## Pd2ScSi2 [I4/mmm]
vdW-DF-C09 results
mean density of states in a window of roughly ±0.2 eV centred on E_F: 0.555 states/eV per atom

## PtRuSc2 [P4/mmm]
WC results
calculated energy gap: 0.0 eV

## TaW2Mo3 [P4/mmm]
PET-MAD-S 1.6 (machine-learned potential) results
lowest zone-center optical phonon frequency (negative if imaginary): 84.24 cm^-1

## AlHf2Ta [P4/mmm]
MACE-MPA-0 (machine-learned potential) results
lowest zone-center optical phonon frequency (negative if imaginary): 99.25 cm^-1

## LaZnAl [Imm2], -2% biaxial strain in the (001) plane
TM results
mean density of states in a window of roughly ±0.2 eV centred on E_F: 0.609 states/eV per atom

## Mg4N6NbTa [Cm], at 7.5 GPa
r2SCAN results
longest Nb bond length in the first coordination shell: 2.148 Å
(V − V_0)/V_0: -11.06 %

## Si7Sn [Amm2]
HSE06 results
calculated lowest direct band-gap energy E_dir: 0.844 eV

## HfTiO4 [I41md]
r2SCAN results
remark: doubtful: two programs disagree under PBEsol
static dielectric constant: 300
observed: HfTiO4 (Pbcn): static permittivity = 33.3 (ceramic, quenched (high) form)

## ditungsten nitride (W2N) [Pmmn]
HSE06 results
E_form: -0.1 eV/atom
observed: W2N (Fm-3m): formation enthalpy = -17.2 kcal/mol, or -0.249 eV/atom (298 K)

## Cd4MgTe5 [I-4]
LDA results
electron band mass: 0.07 mₑ

## Cd2STe3Zn2 [Pm]
HSE06 results
calculated lowest direct band-gap energy E_dir: 0.890 eV

## Mg4ZnS3Se2 [R3m], +0.5% biaxial strain in the (0001) plane
optPBE-vdW results
cell volume per atom: 24 Å³ per atom